Calculated properties

compound, space group, theory, result
ordered In₀.₂₅Ga₀.₇₅Se₀.₂₅S₀.₇₅, R3m, r2SCAN+rVV10, density 4.41 g/cm³; energy above competing phases 43 meV/atom; cohesive energy 3.66 eV/atom
NaSbSe2, Pc, r2SCAN+rVV10, volume 27.1 Å³/atom
KSnSeCl, Pmn2₁, "r2SCAN+rVV10, averaged at 300 K", mean hole mass 0.27 mₑ
LuMnB₂, Pnma, r2SCAN, volume 11.5 Å³/atom
Hg₂(OH)Cl, Cm, r2SCAN, magnetic moment 0.00 μB/atom
PbGe₂Br₃Cl₃, P1, optB86b-vdW, volume 29.3 Å³/atom
Li₂MgGe, F4̄3m, HSE06, volume 16.4 Å³/atom
HfTe₄, P4/nmm, r2SCAN, width of the hyperbolic range of photon energy 0.61 eV; chroma C* 3; lightness L* 77; redness a* -2; yellowness b* 2; least plasma energy over polarisations 0.21 eV